Computed values

According to HSE06 with spin–orbit coupling, the Si1−xGex (x = 0.875)–Si1−xGex (x = 0.625) heterointerface on Ge(001) has a band offset CBM(Si0.375Ge0.625) − CBM(Si0.125Ge0.875) of -0.234 eV, a band offset VBM(Si0.125Ge0.875) − VBM(Si0.375Ge0.625) of 0.142 eV, a calculated Eg(Si0.125Ge0.875) of 0.811 eV and a calculated Eg(Si0.375Ge0.625) of 0.719 eV.
At the r2SCAN+rVV10 with HSE06 band edges level, 1L-WTe2/1L-MoTe2 (remark: this method failed a lab check: barrier for holes) shows a band offset VBM(MoTe2) − VBM(WTe2) of -0.318 eV.
According to r2SCAN+rVV10 with HSE06 band edges, P-3m1 Mg3Sb2(10-11) on P3121 B2O3(01-11) has a band offset VBM(Mg3Sb2) − VBM(B2O3) of 5.98 eV and a band offset CBM(Mg3Sb2) − CBM(B2O3) of -2.02 eV.
As measured, W on Si has a Schottky barrier for electrons of 0.67 eV (300 K, n-type, approximate) and a Schottky barrier for holes of 0.45 eV (300 K). At the r2SCAN with HSE06 band edges level, W deposited on Si(100) shows an electron barrier height of 0.441 eV and a hole barrier height of 0.678 eV.
At the r2SCAN+rVV10 level, hexagonal GaN(10-10) on monoclinic AlNbO4(001) shows a work of separation per unit area of 1.24 J/m², a minimum distance across the interface d_min of 1.96 Å and an interface dipole potential step ΔV of 0.509 eV.
According to DFT (r2SCAN), YCu4Ga (Cmmm, orthorhombic) has a shear modulus of elasticity of 54 GPa and a Young's modulus E of 141 GPa.
At the r2SCAN+rVV10 level, Fm-3m Ir(111) on P63/mmc Cr2AlC(0001) shows a work of separation per unit area of 6.77 J/m², a minimum distance across the interface d_min of 2.62 Å and a contact potential difference Φ(Ir) − Φ(Cr2AlC) of 0.808 eV.
According to r2SCAN+rVV10, LaSc26Bi13 (Amm2) has a crystal density of 6.70 g/cm^3, an energy above the lowest-energy combination of other phases of 18 meV per atom, a cohesive energy Ec of 4.33 eV per atom and a DOS at the Fermi level of 0.69 per eV per atom.
According to r2SCAN+rVV10 with HSE06 band edges, a cubic Ir(111) contact on monoclinic HgCdO2(100) (remark: this method failed a lab check: a barrier's change between two metals on one substrate) has an electron barrier height of 0.229 eV and a hole barrier height of 1.62 eV.
According to r2SCAN+rVV10 with HSE06 band edges, a zircon-type HfSiO4(110)/monoclinic ZrO2(110) heterostructure has a band offset VBM(HfSiO4) − VBM(ZrO2) of -1.22 eV and a band offset CBM(HfSiO4) − CBM(ZrO2) of 0.871 eV.
According to r2SCAN+rVV10 with HSE06 band edges, a trigonal MgCl2(0001)/cubic KHgF3(110) heterostructure has a band offset VBM(MgCl2) − VBM(KHgF3) of -2.12 eV and a band offset CBM(MgCl2) − CBM(KHgF3) of 2.72 eV.
According to r2SCAN+rVV10 with HSE06 band edges, a cubic KMgF3(110)/zircon-type TaBO4(100) heterostructure has a band offset VBM(KMgF3) − VBM(TaBO4) of -2.17 eV and a band offset CBM(KMgF3) − CBM(TaBO4) of 2.34 eV.
At the r2SCAN+rVV10 with HSE06 band edges level, a tetragonal FeNi(001) contact on cubic SrTiO3(100) (remark: this method failed a lab check: a barrier's change between two metals on one substrate) shows an electron barrier height of 0.375 eV and a hole barrier height of 2.96 eV.
At the DFT (r2SCAN) level, ordered Hf1.5Zr1.5Os (P4/mmm, tetragonal) shows a shear modulus of elasticity of 69 GPa and a Young's modulus E of 176 GPa.
According to r2SCAN+rVV10 with HSE06 band edges, Fm-3m CaO(100) on I23 Bi12SiO20(100) has a band offset VBM(CaO) − VBM(Bi12SiO20) of -0.0482 eV and a band offset CBM(CaO) − CBM(Bi12SiO20) of 1.89 eV.
According to r2SCAN+rVV10, P-3m1 Nd2O3(0001) on R-3m YOF(01-12), fit 2 has a work of separation per unit area of 2.02 J/m², a minimum distance across the interface d_min of 2.32 Å and an interface dipole potential step ΔV of -0.698 eV.